{"formula": "cadmium dolomite (CdMgC₂O₆)", "case": "sheared by +1.8% between the [11̄00] and [0001] axes", "xc": "DFT-PBE", "mean distance to the nearest neighbour [Å]": 1.482, "shortest distance from O to its first shell of neighbours [Å]": 1.297, "longest distance from O to its first shell of neighbours [Å]": 1.299}